First-principles data

Compound & Symmetry & Case & Method & Calculated energy gap [eV] & observed \\
\hline
VN & P4/nmm & - & vdW-DF-cx & 0.0 & VN (NaCl type, Fm-3m): band gap = 0 eV (a metal, no gap) \\
4H-ZnS & P63mc & +1.6% biaxial (10-10) strain at constant perpendicular cell length & rSCAN & 2.6 & unstrained ZnS (4H, P63mc): band gap = 3.85 eV \\
CdPtH6 & R-3m & - & HSE06@PBE & 3.7 & - \\
strontium copper indium oxide Sr2Cu3InO7 & Pmmm & -1% [001] uniaxial strain & DFT-PBE & 0.0 & - \\
SrAgOF & P4/nmm & pressure: 2 GPa & HSE06@PBE & 1.6 & - \\
PbSrZrSnO6 & P4/mmm & - & DFT-PBE & 2.1 & - \\
In6P5As & C222 & -0.8% equibiaxial strain in (001) & HSE06@PBE & 0.9 & - \\
rock-salt CdS & Fm-3m & - & DFT-HSE06 & 0.8 & CdS (P63mc): band gap = 2.5 eV (298 K) \\